Within rSCAN, Mn incorporated on the Sc sublattice in BaSc4Si3 (P4/mmm, tetragonal) (Mn doping level: 25%) is found to have a density of states within about 0.4 eV of the Fermi level of 0.543 states/eV per atom, a spin polarisation near the Fermi level of -11.59 %, a net spin moment of the cell of 3.286 μB and a largest spin moment on one atom of 4.166 μB.